First-principles data

Task: estimate the HSE06 result for the O vacancy in m-ZrO2 (charge +1, spin 1/2, on the O site with 3 Zr at a mean 2.09 Å, about C1 symmetry, nucleus: Zr with 6 O at 2.05 to 2.17 Å, 4.15 Å from the atom with the most spin) (remark: hardly checked against measurements for such a metal; much of the isotropic part may be the PAW potential's error; the isotropic part is numerically unsure by about 3 MHz; the orbital term is left out, and may be large; the isotropic part lacks core polarization).
Answer: isotropic component of the ⁹¹Zr hyperfine tensor -53.1 MHz